r2SCAN meta-GGA run on amorphous InGaZnO4 (a-InGaZnO4), Zn atom (bonded to 4 O; 3.47 Å from the defect) at an O vacancy (charge +2; the missing O was bonded to 1 In, 2 Ga and 1 Zn; nearest metals In at 2.3 Å, Zn at 2.3 Å, Ga at 2.4 Å, Ga at 2.7 Å and Ga at 2.9 Å) (remark: such values missed their lab check; a learned potential made the glass; includes a lasting rearrangement of the glass) finished: quadrupole coupling C_Q of ⁶⁷Zn = 21.7 MHz, field-gradient asymmetry η = 0.28